Formula, Space group, Theory, Formation energy [eV per atom]
Bi2Y, #63, PET-OMat-S (machine-learned potential), -0.51